{"formula": "In2GaAsSb2", "sg": "Imm2", "case": "(010) surface, 13.5 Å film", "xc": "DFT (PBEsol)", "calculated band gap [eV]": 0.00}